crystal  case  theory  calculated lowest direct bandgap [eV]
PbAt2  isolated sheet, parallel bilayer, At-on-Pb stacking  rVV10  1.777